Crystal & Symmetry & Functional & Theoretical absolute deviation of the optical gap from 2.5 eV [eV] \\
\hline
zinc-blende ZnSe & F-43m & derived from G0W0 with the Wannier-Mott model (from r2SCAN) & 0.24 \\